First-principles data

According to DFT-HSE06, an As vacancy near the pseudomorphic In$_{0.5}$Al$_{0.5}$As/In$_{0.5}$Ga$_{0.5}$As(001) interface (3.7 Å into In$_{0.5}$Ga$_{0.5}$As from interface no. 1, site having 2 Ga and 2 In atoms as bonding partners) (remark: one site in one model; one charge is only metastable; not converged with the cell's size; this method missed its lab check; includes rebonding) has a vertical charge transition level above the In$_{0.5}$Ga$_{0.5}$As VBM (charge 0 → -1) of 1.10 eV, a Franck-Condon relaxation energy in charge state -1 after the vertical transition from 0 of 0.40 eV, a vertical charge transition level above the In$_{0.5}$Ga$_{0.5}$As VBM (charge -1 → 0) of 0.40 eV, a Franck-Condon relaxation energy in charge state 0 after the vertical transition from -1 of 0.30 eV and a total mass-weighted displacement, 0/-1 of 8.0 amu^½ Å.